vdW-DF-C09 run on TaMo10 (space group C2/m, monoclinic), (100) surface plane, 16.8 Å thick (remark: doubtful: it includes the strain energy of another functional's geometry) finished: surface energy γ = 3.9 J m⁻²
HISS run on InGaAlP3 (space group Cmc21), (110) surface, 7.7 Å film finished: E_vac − E_VBM = 6.3 eV
HSE06 run on Pt2In3 (space group P-3m1, trigonal), substitutional Cd impurity at the In site (Cd(In)) (11-fold site), 1 of 18 replaced finished: substitution energy = 0.2 eV
Hartree-Fock run on MgZrNb2O8 (space group P2, monoclinic), substitutional vanadium impurity at the Zr site, 1 of 4 replaced finished: total spin moment per cell = 1 μ_B, largest local magnetic moment (spin contribution) = 0.915 μ_B
HSE06 run on AcFBrI, 2D sheet finished: calculated maximum gap around the Fermi energy = 4.710 eV, calculated E_gap (HOMO-LUMO) = 4.710 eV
PBEsol run on CoAs2O6 (space group P-31m), (10-11) surface, 6.1 Å film (remark: not the ground state) finished: surface energy γ = 0.9 J m⁻²
PBEsol run on Al2In4N4SbP (space group Cm, monoclinic) finished: longitudinal sound velocity v_l (polycrystalline) = 5.369 km/s, polycrystalline transverse sound velocity = 2.793 km/s, Debye temperature (elastic) = 358.4 K
PBEsol run on ordered Mg0.25Zn0.75CN2 (space group R-3m, rhombohedral) finished: mean atomic volume = 11 Å³/atom
LDA run on CdPbAs2 (space group I-42d, tetragonal), neutral As-on-Cd antisite defect (As(Cd)), 32-atom cell, chemical potentials of the pure elements (remark: doubtful: it includes the strain energy of another functional's geometry) finished: ΔE_f = 1.3 eV
r²SCAN run on ordered Al0.25Ga0.75BiS2 (space group P-1, triclinic) (remark: doubtful) finished: near-Fermi-level density of states (DOS, window half-width ≈ 0.4 eV) = 0.112 states/eV per atom
r²SCAN run on Li2PtAl (space group F-43m, cubic), (110) surface plane, 10.6 Å thick finished: near-Fermi-level density of states (DOS, window half-width ≈ 0.2 eV) = 0.329 states/eV per atom
r²SCAN run on Ti2MnRh2CuGa2 (space group P-4m2), neutral Ga vacancy, 32-atom cell finished: near-Fermi-level density of states (DOS, window half-width ≈ 0.4 eV) = 0.487 states/eV per atom
r²SCAN run on ordered Mg2RhSn0.5Ge0.5 (space group P-6m2, hexagonal), (11-20) surface plane, 4.4 Å thick finished: near-Fermi-level density of states (DOS, window half-width ≈ 0.2 eV) = 0.726 states/eV per atom
optB88-vdW run on BaB2GeO6 (space group R-3, rhombohedral), substitutional Ga impurity at the Ge site (Ga(Ge)), 1 of 7 replaced finished: total spin moment per cell = 0.989 μ_B, largest local magnetic moment (spin contribution) = 0.067 μ_B
HISS run on WSnS4 (space group Pmmn, orthorhombic), 2D sheet, 1-layer slab finished: near-Fermi-level density of states (DOS, window half-width ≈ 0.2 eV) = 0.180 states/eV per atom
TASK run on SrMg2Y (space group P4/mmm, tetragonal), (110) surface plane, 13.9 Å thick finished: near-Fermi-level density of states (DOS, window half-width ≈ 0.2 eV) = 0.799 states/eV per atom
HISS run on Zr4Zn3Al (space group P4/mmm), neutral B interstitial, 32-atom cell finished: near-Fermi-level density of states (DOS, window half-width ≈ 0.4 eV) = 0.445 states/eV per atom
PBEsol run on V2Al3 (space group P4_132, cubic), (110) surface plane, 9.4 Å thick finished: surface energy γ = 2.1 J m⁻²
r²SCAN run on ordered Zr0.75Ti0.25Se2 (space group R-3m, rhombohedral), substitutional vanadium impurity at the Zr site, 1 of 6 replaced (remark: doubtful: the moment doesn't fit the electron count, so bands are partly filled on this k-mesh) finished: total spin moment per cell = 1.187 μ_B, largest local magnetic moment (spin contribution) = 1.458 μ_B
r²SCAN run on Hf2ZrNbN4 (space group P-6m2), (11-20) surface, 7.7 Å film finished: surface energy γ = 2.5 J m⁻²
BEEF-vdW run on CsCaP (space group P4/nmm), neutral P interstitial, 48-atom cell, from the pure elements (remark: doubtful: it includes the strain energy of another functional's geometry) finished: ΔE_f = 0.7 eV
HSE06 run on AgPtAu2Al4 (space group P2_1, monoclinic) finished: formation energy from the elements = -0.5 eV atom⁻¹
HSE06 run on Mn5Ge (space group Cmmm, orthorhombic), (100) surface plane, 3.7 Å thick finished: calculated E_g = 0.0 eV
PBEsol run on AgCuIn4 (space group Fmmm, orthorhombic), substitutional Zn impurity at the Cu site (Zn(Cu)), 1 of 4 replaced (remark: doubtful: the average over energy may be far from the value at the Fermi level itself, and can even change the other way) finished: near-Fermi-level density of states (DOS, window half-width ≈ 0.4 eV) = 0.346 states/eV per atom
HISS run on hexagonal Ti3Sn, substitutional Mn impurity at the Sn site (Mn(Sn)), doped with 16.7% manganese finished: degree of spin polarisation around E_F = -11.47 %, total spin moment per cell = 7.111 μ_B, largest local magnetic moment (spin contribution) = 4.402 μ_B
r²SCAN run on ZrMnGe (space group Pnma, orthorhombic) finished: calculated E_g = 0.0 eV
HSE06 run on ordered Sc3SiTe1.5Se0.5 (space group P-1, triclinic), neutral Se-on-Te antisite defect (Se(Te)) (site 1 of 2), 36-atom cell, chemical potentials of the pure elements (remark: doubtful: it includes the strain energy of another functional's geometry) finished: ΔE_f = -0.8 eV
HSE06 run on Pb4CdSe2Te3 (space group Cm, monoclinic), neutral Te-on-Pb antisite defect (Te(Pb)) (site 1 of 4), 30-atom cell, chemical potentials of the pure elements finished: ΔE_f = 1.9 eV
r²SCAN run on HfTi5N6 (space group P4/mmm, tetragonal), neutral Ti-on-Hf antisite defect (Ti(Hf)), 48-atom simulation cell finished: mean outward relaxation of the nearest neighbours around the defect = -0.032 Å, maximum host-atom displacement = 0.045 Å
HSE06 run on LuCoH3 (space group Cmcm, orthorhombic), (100) surface plane, 7.1 Å thick finished: calculated minimum direct energy gap = 0.710 eV
HSE12 run on Ag2CuZn3 (space group Cmmm), (010) surface, 12.6 Å film finished: calculated E_g = 0.0 eV
HSE12 run on Ba4Sb3 (space group I-43d, cubic), substitutional Sr impurity at the Ba site (Sr(Ba)), 1 of 16 replaced finished: near-Fermi-level density of states (DOS, window half-width ≈ 0.4 eV) = 0.790 states/eV per atom